First-principles data

formula & space group & functional & energy by which the lowest direct gap exceeds the band gap with the DD-r2SCANH functional [eV] \\
\hline
Bi17In6AlO36 & P1 & DD-r²SCANH with spin-orbit coupling & 0.11 \\